DFT results

When a freestanding 2.97-nm-thick (110)-oriented thin film of cubic OsAl [Pm-3m] (14-atomic-layer-thick film) is calculated with RPBE on rescaled r²SCAN geometries (remark: this method missed its lab check on elements' work functions), the work function is 4.73 eV.